Sr2Ca2Sb2Te (space group I4/mmm) by r2SCAN+rVV10 => calculated VBM–CBM gap 0.9 eV
Ti4GeN2 (space group Cmcm), +3% uniaxial strain along [100] by PET-OMat-S (machine-learned potential) => average volume per atom 13 Å^3/atom
InPbGaF6 (space group P312) by SOGGA11-X => calculated VBM–CBM gap 5.6 eV
FeNi5 (space group P4/mmm) by r²SCAN => calculated VBM–CBM gap 0.0 eV